Calculated properties

r²SCAN gives Ba2AcPaN4 [P2/m] an electrons per atom (filled shells, Pa 6d) of 2.1, a band centre from the Fermi level (filled shells, Pa 6d) of -2.28 eV, an electrons per atom (filled shells, Pa 5f) of 1.5, a band centre from the Fermi level (filled shells, Pa 5f) of -1.33 eV, an electrons per atom (filled shells, N 2p) of 4.1 and a band centre from the Fermi level (filled shells, N 2p) of -1.63 eV.

r²SCAN gives BaCaAuSi₃ [Fmmm] an interband ε2 (3 eV) of 13 and an interband ε2 (5 eV) of 6.7.